Simulation summary

transition-state theory on HSE06-D3(BJ)//r2SCAN+rVV10 gives the reaction SnCl4 → SnCl3* + Cl* on dried a-SiO2 substrate with strained Si exposed at the surface and free OH at 1.4 groups/nm² (A = 1.45 nm², P = 10 Pa) (remark: r2SCAN+rVV10 missed its lab check on sticking probabilities; an unconfirmed saddle; one patch of a glass that a learned potential made; the product can fall back, so it assumes a further step that takes 1 s; the slab has a lower form; with estimated vibrations) a log10 of the net rate per site in s⁻¹, ignoring competing reactions (150 °C) of 2.5, a log10 of the net rate per site in s⁻¹, ignoring competing reactions (250 °C) of -0.3, a log10 of the net rate per site in s⁻¹, ignoring competing reactions (350 °C) of -2.3 and a log10 of the net rate per site in s⁻¹, ignoring competing reactions (450 °C) of -3.8.
transition-state theory on rev-vdW-DF2//r2SCAN+rVV10 gives the reaction [C5H7O2]* + HfI4 → I* + [C5H7O2]HfI3 at a full inhibitor layer of acetylacetone (enol) (bound by Hacac + NH2* → C5H7O2* + NH3; 3.4 per nm²), less one molecule per cell, on amorphous Si3N4 film surface with NH2 and NH site densities of 4.3 and 4.3 nm⁻², respectively (A = 1.16 nm², P = 10 Pa) (remark: not checked against measurements; its edge-sharing tetrahedra may be unusually reactive; one patch of a glass that a learned potential made; the slab has a lower form; with estimated vibrations) a log10 of the net rate per site in s⁻¹, ignoring competing reactions (150 °C) of -12.1, a log10 of the net rate per site in s⁻¹, ignoring competing reactions (250 °C) of -8.2 and a log10 of the net rate per site in s⁻¹, ignoring competing reactions (350 °C) of -7.0.